Computed values

At the LDA level, Mg4Te5O3 (R3) (remark: doubtful: the cell and its end members may not have kept one structure) shows an energy of mixing from MgO2 and MgTe2 in the Pa-3 structure of 46.28 meV/atom.
At the rMS-RPBEl level, Mg4Te7O (R3) (remark: doubtful: the cell and its end members may not have kept one structure) shows an energy of mixing from MgO2 and MgTe2 in the Pa-3 structure of 50.88 meV/atom.